{"compound": "amorphous Al70Si24Ti6 oxide", "method": "a learned potential", "mass density (ρ) [g/cm³]": 2.767, "atom density [atoms/nm³]": 80.434, "average cation CN": 4.370}
{"compound": "amorphous Hf72W28 oxide", "method": "r²SCAN+rVV10", "remark": "a learned potential made the glass", "mass density (ρ) [g/cm³]": 8.123, "elastic modulus [GPa]": 110.771, "mean coordination of the cations": 6.033, "mean bond length ⟨d⟩ [Å]": 2.034, "ΔE_form [eV/atom]": -3.211}
{"compound": "amorphous Hf-Y-Si-O (cation ratio Hf:Y:Si = 49:33:18)", "method": "r²SCAN+rVV10", "remark": "a learned potential made the glass", "mass density (ρ) [g/cm³]": 6.759, "elastic modulus [GPa]": 119.134, "mean coordination of the cations": 5.939, "mean bond length ⟨d⟩ [Å]": 2.120, "ΔE_form [eV/atom]": -3.638}
{"compound": "amorphous IGTO (In:Ga:Sn = 61:29:10)", "method": "r²SCAN+rVV10", "remark": "a learned potential made the glass", "mass density (ρ) [g/cm³]": 6.41}
{"compound": "amorphous Ni45P23Si18Cu14", "method": "r2SCAN", "remark": "a learned potential made the glass", "mass density (ρ) [g/cm³]": 6.449, "mean coordination": 9.823, "mean bond length ⟨d⟩ [Å]": 2.447, "ΔE_form [eV/atom]": -0.274}
{"compound": "amorphous Se-Ga-Ge (26 at.% Ga and 20 at.% Ge, balance Se)", "method": "r²SCAN+rVV10", "remark": "a learned potential made the glass", "mass density (ρ) [g/cm³]": 4.80}
{"compound": "amorphous Sn-In-W-Zn-O (cation ratio Sn:In:W:Zn = 52:20:18:10)", "method": "r²SCAN+rVV10", "remark": "a learned potential made the glass", "mass density (ρ) [g/cm³]": 6.55}
{"compound": "amorphous Sn-In-Mg-O (cation ratio Sn:In:Mg = 58:24:18)", "method": "r²SCAN+rVV10", "remark": "a learned potential made the glass", "mass density (ρ) [g/cm³]": 6.27}